First-principles data

Formula & Symmetry & Functional & Mean atomic volume [Å3/atom] \\
\hline
InGa4P4Sb & R3m, No. 160 & HSE & 23.0 \\